Calculated properties

## hexagonal Sn₆Mn₃Fe₃Sc in P6mm, (0001)-plane biaxial strain: +0.75%
PBE results
relative change in the (0001) interplanar spacing: -0.318 %